First-principles data

At the r2SCAN level, Ag2Br4Pb (#139) shows a crystallographic density Dx of 6.03 g/cm3 and an energy relative to competing phases of 39 meV/atom.
According to r2SCAN, Mo2O15Te2W (#9) has a crystallographic density Dx of 5.90 g/cm3 and an energy relative to competing phases of 24 meV/atom.
At the r2SCAN level, half-Heusler HfIrSb shows a crystallographic density Dx of 13.13 g/cm3, an energy relative to competing phases of -276 meV/atom and a cohesive energy of 6.40 eV atom⁻¹.
According to r²SCAN+rVV10, (HF)3(NF3) (R3) has a crystallographic density Dx of 2.04 g/cm3 and a cohesive energy of 2.90 eV atom⁻¹.
At the r²SCAN+rVV10 level, AgBiF4 (I41/amd) shows a crystallographic density Dx of 7.30 g/cm3, an energy relative to competing phases of 31 meV/atom and a cohesive energy of 3.69 eV atom⁻¹.
At the r²SCAN+rVV10 level, P2S3Zn (#2) shows a crystallographic density Dx of 2.87 g/cm3, an energy relative to competing phases of 27 meV/atom and a cohesive energy of 3.42 eV atom⁻¹.
According to r²SCAN+rVV10, ScTe4Th2 (#12) has a crystallographic density Dx of 7.54 g/cm3, an energy relative to competing phases of 65 meV/atom, a cohesive energy of 5.19 eV atom⁻¹ and a density of states at the Fermi level of 0.37 per eV per atom.
According to r2SCAN, LiVO3 (R3c) has a crystallographic density Dx of 3.73 g/cm3, an energy relative to competing phases of 26 meV/atom and a cohesive energy of 5.46 eV atom⁻¹. Experimentally, LiVO3 (monoclinic, C2/c) has a density of 3.0005 g/cm³.
At the r2SCAN level, Sc2Ni4PbSn (P4/mmm) shows a crystallographic density Dx of 8.81 g/cm3, an energy relative to competing phases of 42 meV/atom, a cohesive energy of 4.51 eV atom⁻¹ and a density of states at the Fermi level of 0.56 per eV per atom.
According to r²SCAN+rVV10, H7PSi7 (#1) has a crystallographic density Dx of 1.72 g/cm3, an energy relative to competing phases of 42 meV/atom and a cohesive energy of 3.56 eV atom⁻¹.
According to optB86b-vdW, IIn (#225) has a crystallographic density Dx of 4.88 g/cm3. Experiment gives IIn (orthorhombic, Cmcm) a density of 5.31 g/cm³ (298 K).
According to r2SCAN, As2Mg3 (#60) has a crystallographic density Dx of 3.33 g/cm3, an energy relative to competing phases of 61 meV/atom and a cohesive energy of 2.91 eV atom⁻¹. In experiments on As2Mg3 (cubic, Ia-3), the density is 3.148 g/cm³ (298 K).
According to PBEsol, AuHg2Ra4Tl (#166) has a crystallographic density Dx of 9.74 g/cm3 and a density of states at the Fermi level of 0.68 per eV per atom.
At the r²SCAN+rVV10 level, K2NaCoF6 (Fm-3m) shows a crystallographic density Dx of 3.49 g/cm3 and a cohesive energy of 4.16 eV atom⁻¹.
At the r2SCAN level, FKN2O5 (#38) shows a crystallographic density Dx of 2.00 g/cm3, an energy relative to competing phases of 15 meV/atom and a cohesive energy of 3.59 eV atom⁻¹.
At the r²SCAN+rVV10 level, B2Br3H6Sb (#8) shows a crystallographic density Dx of 2.95 g/cm3, an energy relative to competing phases of 37 meV/atom and a cohesive energy of 3.04 eV atom⁻¹.